Formula & Symmetry & System & Functional & Remark & Result \\
\hline
CH3C(O)CHC(CH2)O on the Sc/Si-terminated ScSi(010) surface (c < a < b setting) & - & - & rev-vdW-DF2 & the program warned about an electronic state & shortest C-Sc distance (adsorbate C, surface Sc) 2.45 Å; shortest O-Sc distance (adsorbate O, surface Sc) 2.01 Å; longest carbon-carbon bond length in the adsorbate 1.51 Å; r_max(C–O), adsorbate-internal bonds 1.32 Å \\
clean Cu(111) & - & H2 adsorbed on a full inhibitor layer of methanethiol (bound by MeSH → CH3S* + ½ H2; 6.1 per nm²), 1.48 nm² cell & r2SCAN+rVV10 & - & change in the cell's dipole moment on adsorption (positive if its positive end points outward) -0.01 e Å; ΔΦ 0.01 eV; ZPE correction to E_ads 0.05 eV; ΔS_ads^harm at 250 °C, 1 bar -71 J/(mol K) \\
monoclinic HfO2 & P21/c & F on O's site, in its lowest form at each charge & HSE06 & not checked against measurements & lowest principal value of the elastic dipole tensor for q = -1, EF = E_VBM (positive = expansive) -0.7 eV; elastic dipole tensor, middle principal component, q = -1, EF at VBM, positive if the defect expands the lattice 3.6 eV; P1 in the -1 charge state for EF = Ev (elastic dipole principal values ordered P1 ≥ P2 ≥ P3, positive for dilatation of the crystal) 10.5 eV \\
the reaction WHBr* → WBr* + H* on W(110) & - & - & r2SCAN+rVV10//rev-vdW-DF2 & the same calculation in rev-vdW-DF2 missed its lab check & ETS − EIS, with the adsorbed reactant as initial state 0.54 eV \\
bare GaN (10-10) substrate & - & O atom (in C5H7O2; bonded to C, and to Ga of the surface; one of 2 alike) of reacted acetylacetone (enol) (split into C5H7O2 (on Ga) and H (on N)), coverage 1.01 per nm² & r2SCAN on r2SCAN+rVV10 geometries & other products may be lower & Bader atomic charge q(O) in the electronic ground state -1.26 e; Bader charge of O with the core hole (hole charge included) -0.75 e; screening electrons gained by the adsorbate with the core hole (Bader count, which overstates charge transfer) 0.22; spread of the O 1s initial-state shifts across like atoms (highest minus lowest) 0.13 eV \\
0.25 ML O(hcp)/Ru(0001)-(2×2) & - & S atom (bonded to 2 C, and to Ru of the surface) of intact adsorbed thiophene, coverage 0.99 per nm² & PBEsol ΔSCF on r2SCAN+rVV10 geometries & not checked against measurements; partly dissociated, with a bond stretched by over 18%; a bond of the surface opens & core-level S 2p3/2 binding-energy shift (relative to S bonded to 2 C in gaseous thiophene, after adding the adsorbate-free surface's work function) -2.08 eV \\
H3PO4-promoted hydrolytic cleavage of the Si–O bond of Si(NH2)2(OH)-OSiH3 (a cluster representing silicon oxynitride) in water & - & 3 further explicit waters, etchant at 1 mol/L, associative path & r2SCAN-D4/SMD//B3LYP-D4 & this method missed its lab check & Gibbs energy of the eighth intermediate relative to the separated reactants (adduct, 25 °C) -26.8 kJ/mol; Gibbs energy of the ninth transition state relative to the separated reactants (Si-O breaks, 25 °C) -15.5 kJ/mol; ΔG(separated reactants → product complex) at 25 °C -62.4 kJ mol⁻¹ \\
Si & - & substitutional Cd atom, charge -1, spin 1/2, about Cs symmetry, nucleus: Si with 4 Si at 2.34 to 2.36 Å, 6.12 Å from the atom with the most spin & HSE06 & sensitive to the k-mesh; the isotropic part lacks core polarization & A_iso(²⁹Si) -8.31 MHz; silicon-29 dipolar hyperfine coupling constant (A∥ − A_iso)/2 -2.84 MHz \\
amorphous In-Ga-Zn oxide (In:Ga:Zn = 1:2:1) & - & O atom (bonded to 1 In, 2 Ga and 1 Zn; 2.88 Å from the defect) at an O vacancy holding one H (charge +1; as H on metal; the missing O was bonded to 1 In, 2 Ga and 1 Zn; nearest metals Ga at 1.8 Å, Ga at 2.1 Å, In at 2.2 Å, Zn at 2.4 Å and Zn at 3.6 Å) & r2SCAN & such values missed their lab check; a learned potential made the glass & C_Q (e²qQ/h) of ¹⁷O 2.12 MHz; EFG asymmetry parameter η 0.45 \\
a-InGaZnO4 (low density, 5.24 g/cc) & - & In atom (bonded to 6 O; 3.39 Å from the defect) at an O vacancy holding one H (charge -1; as H on metal; the missing O was bonded to 2 Ga and 1 Zn; nearest metals Ga at 1.4 Å, Ga at 1.4 Å, Zn at 1.9 Å, Ga at 3.8 Å and In at 3.8 Å) & HSE06 on r2SCAN geometries & such values missed their lab check, which had only other elements; a learned potential made the glass; metals trap two of the electrons, and in HSE06 such forms are almost never as stable as charge +1 & quadrupole coupling constant C_Q of ¹¹⁵In -134 MHz \\
4H-SiC(0001) with 1 ML of OH (one atop each surface Si) & - & tetrakis(dimethylamido)hafnium adsorbed, 0.98 nm² cell & r2SCAN+rVV10 & on the hexagonally stacked one of this polytype's two terraces & change in the cell's dipole moment on adsorption (positive if its positive end points outward) 0.25 e Å; ZPE correction to E_ads 0.08 eV; ΔS_ads^harm at 250 °C, 1 bar -271 J/(mol K) \\
gas-phase dissociative electron attachment e⁻ + PHEt → PH⁻ + C2H5 & - & - & ωB97M-V//ωB97X-D3(BJ) & not checked against measurements & thermochemical threshold at 0 K 1.78 eV \\